DFT results

DFT-PBE predicts that Pt3Ga2Sb2 (C2/m) has an average Pt-site bond length (first coordination sphere) of 2.847 angstrom. DFT-PBE gives Cd4Pt3 (C2/m) an average Pt-site bond length (first coordination sphere) of 2.810 angstrom. DFT-PBE predicts that Pt2GeSi (P21) has an average Pt-site bond length (first coordination sphere) of 3.000 angstrom. DFT-PBEsol gives PdPt3SiGe3 (Pm) an average Pt-site bond length (first coordination sphere) of 2.673 angstrom.